DFT results

clean α-Al2O3(0001), surface Al atom (bonded to 3 O, and to N of the adsorbate; 0.3 Å above the adsorbate-free surface's top heavy atom) beside reacted SiH3(NEt2) (split into C4H12NSi (on Al and O) and H (on Al)), 0.73 nm⁻² coverage; HSE06 ΔSCF on r²SCAN+rVV10 geometries (remark: its lab check passed, but had no case like this; its calibration, in a metal, may not carry over; other products may be lower); core-level Al 2p3/2 binding energy (from the vacuum level of the adsorbate-free surface, calibrated to one measured line) 78.08 eV